crystal & space group & system & functional & cleavage energy [J/m2] \\
\hline
Mo1 S4 V1 & Pmma, #51 & ultrathin sheet, 2L & LDA & 0.4 \\
beta-GaS & P6$_{3}$/mmc, #194 & ultrathin sheet, number of layers: 1 & PET-OMat-S+D3(BJ) (machine-learned potential) & 0.3 \\
Se1 Te1 Zr1 & P3m1, #156 & ultrathin sheet, 3L & PBE+D3(BJ) & 0.5 \\
Sb2SeTe2 & R3m & sheet, 2 layers & r²SCAN+D4 & 0.3 \\